DFT results

the reaction Ir(acac)2* → Ir(CH3C(O)CHC(CH2)O)(acac)* + H* on Ir(100), acac: acetylacetonate by optB88-vdW//rev-vdW-DF2 (remark: this method puts whole depositions too far uphill) => reaction energy (each species adsorbed separately) -0.53 eV